Simulation summary

The etch step (*O)3Si(CF3) + H2O(g) → (*O)2Si(CF3)(OH) + *OH (H2O breaking the Si-O back bond) on α-cristobalite SiO2(101) at a single-silanol coverage of 4.9 groups/nm² (1.63 nm² supercell) was studied in transition-state theory on HSE06-D3(BJ)//r2SCAN+rVV10 (remark: r2SCAN+rVV10 missed its lab check on barriers; a higher saddle may lie on the way), where its log10 of the reaction rate per free site in s⁻¹ from the gas phase at 1 Torr and 25 °C equals -14.3, its log10 of the reaction rate per free site in s⁻¹ from the gas phase at 1 Torr and 250 °C equals -7.4, its log10 of the reaction rate per free site in s⁻¹ from the gas phase at 1 Torr and 600 °C equals -3.6, its log10 of the rate constant in s⁻¹ for passage from the adsorbed state through the TS at 25 °C equals -11.4, its log10 of the rate constant in s⁻¹ for passage from the adsorbed state through the TS at 250 °C equals -1.2 and its log10 of the rate constant in s⁻¹ for passage from the adsorbed state through the TS at 600 °C equals 4.1.
the aqueous cleavage of the Si-O bond of Si(OCH3)2(CH2OC(O)(C(CH3)(=CH2)))-OCH3 by acid hydrolysis with H3O⁺ (3 added explicit waters, c(etchant) = 1 mol/L, along the associative path) was studied in PBE0-D3(BJ)/SMD//B3LYP-D4 (remark: this method missed its lab check; probably too high, as the hydronium must stay beside the bond), where its relative Gibbs energy of the pre-reactive complex (25 °C, separated reactants as zero) equals 6.7 kJ/mol, its ΔG_TS1 referenced to the separate reactants (Si–O bond making and H transfer, T = 25 °C) equals 66.8 kJ/mol, its ΔG(INT1, adduct) at 25 °C relative to separated reactants equals 57.0 kJ/mol, its ΔG of the second intermediate vs. separated reactants (adduct, 25 °C) equals 54.9 kJ/mol, its Gibbs free energy of TS2 (Si–O bond cleavage with H transfer) relative to the separated reactants at 25 °C equals 63.2 kJ/mol and its G_rel of the product complex (25 °C, reference: infinitely separated reactants) equals 3.3 kJ/mol.
Within LAK on r2SCAN geometries, an O atom (bonded to 4 In; 2.99 Å from the defect) at an O vacancy holding two H (charge 0; as two H on metals; the missing O was bonded to 2 In and 1 Ga; nearest metals Ga at 1.8 Å, In at 2.3 Å, In at 2.4 Å, Ga at 3.2 Å and Ga at 3.4 Å) in reduced-density amorphous InGaZnO4 (ρ = 5.24 g cm⁻³) (remark: such values missed their lab check; a learned potential made the glass) is found to have a ¹⁷O quadrupolar coupling constant C_Q of 3.02 MHz.
the gas-phase dissociation Ti(OMe)3(SMe)⁺ → Ti(OMe)2(SMe) + OCH3⁺ (rearranged) was studied in ωB97M-V//ωB97X-D3(BJ) (remark: not checked against measurements), where its 0 K dissociation energy equals 3.29 eV.
the gas-phase reaction AlCp3 → AlCp2 + Cp was studied in a collision-limit estimate on PBE0-D3(BJ) (remark: not checked against measurements), where its log10 of an upper bound on the high-pressure rate constant in s⁻¹ at 200 °C equals -9.2, its log10 of an upper bound on the high-pressure rate constant in s⁻¹ at 300 °C equals -4.2 and its log10 of an upper bound on the high-pressure rate constant in s⁻¹ at 400 °C equals -0.7.
Within ωB97M-V//ωB97X-D3(BJ), gaseous Sn(allyl)2 (name: bis(allyl)tin) is found to have a Sn 5p character of the excess-electron orbital in the rearranged anion of 94 % and a square root of the mean-square radius of the rearranged anion's excess-electron orbital of 2.2 Å.
P_Sn in rutile SnO2 (P42/mnm) (charge state +1, free-carrier scattering neglected, defect concentration 1 × 10²⁰ cm⁻³) was studied in r2SCAN + T-matrix and Boltzmann transport (remark: this method missed its lab check on dopants that give free carriers; the defect's scattering is probably a little low), where its in-plane (⊥ c) lattice thermal conductivity at room temperature equals 31.6 W/m-K and its κ_L ∥ c at room temperature equals 44.7 W/m-K.
Within hybrid DFT (HSE06), La/Mo co-substituted HfO2 (monoclinic, P21/c) with cation fractions of 6.25% and 3.12%, respectively (cell and ions relaxed to zero stress, single Hf29La2MoO64 SQS cell) (remark: not checked against measurements) is found to have a shortest pseudocubic lattice parameter of 5.167 Å, an intermediate axis length of the pseudocubic unit cell of 5.185 Å and a pseudocubic long-axis length of 5.372 Å.